monoclinic sodium thallium selenide (Na2Tl2Se3) [C2/m] was studied in r2SCAN+rVV10 shifted to the HSE06 gap, where its refractive index at long wavelengths equals 3.55, its electronic permittivity equals 12.6, its birefringence at long wavelengths equals 2.686, its birefringence at 589 nm equals 1.943, its onset of direct absorption at 1 per μm equals 0.97 eV and its computed onset above band gap equals 0.22 eV.
Within r2SCAN+U, monoclinic manganese gallium oxide (MnGa4O8) [C2/m] is found to have a magnetic moment of 0.23 μB per atom.